Within r²SCAN molecular dynamics, the recoil ejection of Cl from the surface of (100) silicon substrate, originally bare with buckled dimers in a p(2×2) pattern, that has taken up 13.5 × 10¹⁴ Cl atoms cm⁻² (T = 0 K, cell area A = 1.18 nm², E_recoil = 5.748 eV, outward and ⊥ surface, outermost Cl bound to 1 surface Si, single trajectory) is found to have a restoring force on Cl at 9.63 fs of 2.90 eV/Å, a restoring force on Cl at 21.14 fs of 2.61 eV/Å, a restoring force on Cl at 35.3 fs of 2.04 eV/Å, a restoring force on Cl at 50.11 fs of 1.63 eV/Å, a restoring force on Cl at 72.48 fs of 0.77 eV/Å and a restoring force on Cl at 104.28 fs of 0.28 eV/Å.